Simulation summary

[DFT-PBEsol] Cs2PdTeO6 (P-3m1, no. 164), neutral Cs vacancy, 30-atom simulation cell, with respect to the elemental phases: formation energy E_f = 5.12 eV
[DFT-PBEsol] Na2MgZrSe4 (P2/m, no. 10), neutral Zr vacancy, 32-atom simulation cell, with respect to the elemental phases (remark: doubtful): formation energy E_f = 7.73 eV
[DFT-r2SCAN] TiPt2Al (P4/mmm, no. 123), neutral antisite Al on the Ti sublattice, -1% biaxial (001) strain, 48-atom supercell, elemental reference states: formation energy E_f = 0.54 eV
[MACE-MPA-0 (machine-learned potential)] Co5Ga3Sn2 (P2_1/m, no. 11), neutral antisite Co on the Sn sublattice (11-fold site), 40-atom simulation cell, with respect to the elemental phases: formation energy E_f = 0.92 eV
[SG4] TaNb2W3C3 (P3m1, no. 156), neutral antisite Nb on the Ta sublattice, 36-atom simulation cell, with respect to the elemental phases (remark: doubtful: it includes the strain energy of another functional's geometry): formation energy E_f = 0.07 eV
[DFT-r2SCAN] Ta2W2MoRu5 (P2/m), neutral Mo-on-Ru antisite (next to 6 Ru, 4 Ta and 4 W), 30-atom cell, from the pure elements: formation energy E_f = 0.04 eV
[MS1] Cu2Cr3SbSe8 (R-3m, no. 166), neutral O interstitial, 28-atom simulation cell, with respect to the elemental phases (remark: doubtful: it includes the strain energy of another functional's geometry): formation energy E_f = -0.13 eV
[DFT-r2SCAN] ordered In0.5Al0.5P (Aem2, no. 39), neutral Al interstitial, 32-atom simulation cell, with respect to the elemental phases: formation energy E_f = 3.87 eV
[DFT-r2SCAN] NbCo2Al3 (P4/mmm, no. 123), neutral Co vacancy, 24-atom simulation cell, with respect to the elemental phases: formation energy E_f = 1.15 eV
[DFT-r2SCAN] Rb2NaNbOF5 (I4mm, no. 107), neutral Rb vacancy, 30-atom simulation cell, with respect to the elemental phases: formation energy E_f = 1.22 eV
[HSE06+D3(BJ)] Mo4SSe6Te (Pm, no. 6), neutral Mo vacancy (site 3 of 4), 24-atom simulation cell, with respect to the elemental phases (remark: doubtful: it includes the strain energy of another functional's geometry): formation energy E_f = 5.27 eV
[DFT (LDA)] InCu3O2 (Ibam), neutral Cu vacancy (site 1 of 2), 36-atom cell, from the pure elements (remark: doubtful: it includes the strain energy of another functional's geometry): formation energy E_f = 0.08 eV
[DFT-PBEsol] Ti5NbC2N4 (P3m1), neutral C vacancy (site 1 of 2), 48-atom cell, from the pure elements: formation energy E_f = 1.01 eV
[DFT-HSE06] LaAg4Sn (F-43m, no. 216), neutral antisite Sn on the Ag sublattice, 24-atom simulation cell, with respect to the elemental phases (remark: doubtful: it includes the strain energy of another functional's geometry): formation energy E_f = 0.34 eV
[AM05] InGaAl3P5 (P1, no. 1), neutral Ga vacancy, 40-atom simulation cell, with respect to the elemental phases (remark: doubtful: it includes the strain energy of another functional's geometry): formation energy E_f = 4.60 eV
[MACE-MPA-0 (machine-learned potential)] CeAgCd2 (Fm-3m), neutral Ce vacancy, 32-atom cell, from the pure elements: formation energy E_f = 0.18 eV
[mBEEF] ordered InP0.75Sb0.25 (R3m, no. 160), neutral Sb vacancy, 32-atom simulation cell, with respect to the elemental phases (remark: doubtful: it includes the strain energy of another functional's geometry): formation energy E_f = 1.71 eV
[DFT-r2SCAN] YSc2In3N6 (Cm), neutral N vacancy (next to 3 In, 2 Sc and 1 Y), 24-atom cell, from the pure elements: formation energy E_f = 2.95 eV
[SOGGA] V3Te2 (I4/mmm, no. 139), neutral vanadium vacancy (9-fold site), supercell size: 25 atoms, chemical potential limit: Te-rich (remark: doubtful: it includes the strain energy of another functional's geometry): formation energy E_f = 1.55 eV
[DFT-PBEsol] Ti2Ni3Cu3 (R32, no. 155), neutral B interstitial, 32-atom simulation cell, with respect to the elemental phases: formation energy E_f = 0.71 eV
[AM05] IrZnIn2 (P6_3/mmc, no. 194), neutral antisite Ir on the In sublattice, 32-atom simulation cell, with respect to the elemental phases (remark: doubtful: it includes the strain energy of another functional's geometry): formation energy E_f = 0.55 eV
[DFT-r2SCAN] RbMnP (P4/nmm, no. 129), neutral Mn vacancy, 24-atom simulation cell, with respect to the elemental phases (remark: doubtful: it includes the strain energy of another functional's geometry): formation energy E_f = 1.01 eV
[DFT-HSE06] Rb2AgCl7 (C2/m), neutral Ag vacancy, 40-atom cell, from the pure elements (remark: doubtful: it includes the strain energy of another functional's geometry): formation energy E_f = 2.28 eV
[PET-OMAD-S (machine-learned potential)] MgCd2HgS4 (Pm, no. 6), neutral antisite Mg on the Cd sublattice (site 1 of 2), 32-atom simulation cell, with respect to the elemental phases: formation energy E_f = -1.58 eV